{"formula": "wurtzite MgO with 8 Be for Mg in 16 formula units", "case": "one quasi-random cell, stress-free", "xc": "DFT (PBEsol)", "remark": "not checked against measurements; the rock-salt cell is probably only metastable; the wurtzite cell's phonons weren't tested", "energy relative to the rock-salt phase [meV per formula unit]": -161.6}
{"formula": "wurtzite BaO", "case": "stress-free", "xc": "DFT (LDA)", "remark": "not checked against measurements; the wurtzite cell's phonons weren't tested", "energy relative to the rock-salt phase [meV per formula unit]": 90.8}